monoclinic HfO2 [P21/c], Al on Hf's site next to Ti on Hf's site, charge 0, spin 1/2, about C1 symmetry, nucleus: O with 1 Al at 1.85 Å and 2 Hf at 2.03 to 2.13 Å, 2.68 Å from the atom with the most spin | r2SCAN on HSE06 geometries (remark: a lower, rearranged state exists) | quadrupole coupling eQVzz/h of ¹⁷O: -0.87 MHz | net spin on the atom (in its Voronoi cell): 0.047 electrons